{"compound": "amorphous SiO2 with a surface concentration of 1.4 free –OH sites/nm²", "system": "etch step (*O)SiF3 + HF(g) → *OH + SiF4(g) (HF breaking the last Si-O back bond, with a neighbouring group of the surface as the proton's relay; once the site has reacted with 2 HF), initial coordination shell of the reacting Si: 3 F at 1.56, 1.57 and 1.58 Å plus 1 O at 1.59 Å, scissile bond 1.59 Å, supercell area 1.45 nm²", "method": "rev-vdW-DF2//r2SCAN+rVV10", "remark": "not checked against measurements; one patch of a glass that a learned potential made; one site of one small amorphous model; the surface is metastable, as it has a lower form", "adsorption energy before reaction (negative if bound) [eV]": -0.43, "reaction energy (from the separated reactants to the separated products) [eV]": -0.03, "reaction energy (from the separated reactants to the separated products, at the best site found) [eV]": -0.15, "reaction energy (from the separated reactants to the adsorbed products, before desorption) [eV]": -0.26, "desorption energy of the gaseous product [eV]": 0.23}
{"compound": "bare Si(001)-2×1 surface", "system": "reaction GeH3CH3(g) → GeH2CH3* + H* (dissociative adsorption) at the two atoms of one dimer (bare Si and bare Si), periodic surface cell, 2.36 nm²", "method": "RPBE//r2SCAN+rVV10", "remark": "not checked against measurements", "adsorption energy before reaction (negative if bound) [eV]": -0.12, "reaction energy (from the separated reactants to the product) [eV]": -1.77}